| formula | system | method | remark | ΔE$_{seg}$ (reference: same defect in bulk TiSi$_2$, negative = segregation favored) [eV] |
|---|---|---|---|---|
| diffusion of the pair of substitutional Mo and a vacancy on Ti sites along the (131) twin boundary in C54 TiSi2 | axes labelled shortest to longest as a, b, c | r2SCAN | not checked against measurements | -1.11 |